Computed values

When SnS2 (R-3m) (+1.5% biaxial strain in the (10-10) plane, other dimensions held) is calculated with rev-vdW-DF2, the total energy per atom referenced to zero strain is 2.419 meV/atom and the direction-averaged in-plane stress σip (positive for tension) is 1.193 GPa.
We ran rev-vdW-DF2 on EuBr3 (Cmcm) and found that its average volume per atom is 29.2 Å^3/atom.
When C2ZnN2S2 (C2/m) (0.5 GPa) is calculated with r2SCAN+rVV10, the calculated band-gap energy is 1.68 eV.
When Cu3Pt2Ni (P3m1) is calculated with GGA-PBEsol, the D(E) averaged from about 0.2 eV below to about 0.2 eV above EF is 0.894 states/eV per atom, the spin polarisation of the electronic states near the Fermi level is -37.98 % and the largest atomic spin magnetic moment is 0.367 Bohr magnetons.
We ran GGA-PBEsol on CaLaGaPb (Amm2) and found that its bulk modulus B is 49 GPa.
We ran r²SCAN on Rh5Co (P-3m1) and found that its net magnetic moment μ is 0.45 μB per atom.
When MgNi2TaO6 (R3) is calculated with GGA-PBEsol, the D(E) averaged from about 0.2 eV below to about 0.2 eV above EF is 0.219 states/eV per atom, the spin polarisation of the electronic states near the Fermi level is 96.79 % and the largest atomic spin magnetic moment is 1.213 Bohr magnetons.
When CuZnP2O7 (C2) is calculated with AK13, the net magnetic moment μ is 0.09 μB per atom.
We ran HSE06+BSE on tetragonal CHN (I4mm) (at 4 GPa) and found that its lowest direct exciton binding energy is 2.805 eV, its excitation energy of the lowest-lying bright excitonic state is 6.005 eV and its BSE refractive index at 589 nm is 1.769.
When MnFe (Cmmm) (+2.4% (010) biaxial strain) is calculated with r²SCAN (remark: doubtful: it relaxed to a cell whose proportions differ from the given one's by over 8%), the D(E) averaged from about 0.2 eV below to about 0.2 eV above EF is 0.686 states/eV per atom, the spin polarisation of the electronic states near the Fermi level is -53.74 %, the largest atomic spin magnetic moment is 3.695 Bohr magnetons, the total energy per atom referenced to zero strain is 6.705 meV/atom and the direction-averaged in-plane stress σip (positive for tension) is -1.091 GPa.
We ran mBEEF on HgSbTe2 (Amm2) and found that its calculated band-gap energy is 0.00 eV.
We ran r²SCAN on W2Si3C5 (Imm2) (uniaxially strained by -3% along [010]) and found that its calculated band-gap energy is 0.00 eV.
We ran GGA-PBEsol on LaPt3Ge (P4mm) and found that its average volume per atom is 18.9 Å^3/atom.
When Mg2ZrTiO6 (R3) (+3% (11-20) biaxial strain) is calculated with GGA-PBEsol, the energy at which optical absorption first reaches 10 per micrometre is 3.719 eV, the optical reflectivity at a wavelength of 589 nm is 16.35 %, the refractive index at 589 nm is 2.358, the imaginary refractive index (589 nm) is 0.000, the refractive index at 193 nm is 2.190 and the imaginary refractive index (193 nm) is 1.267.
We ran HSE06+D3 on CO2 (Pbcn) and found that its calculated band-gap energy is 8.35 eV.
When Ba2CoPtN (P4/mmm) (4 GPa) is calculated with optB88-vdW, the calculated band-gap energy is 0.00 eV.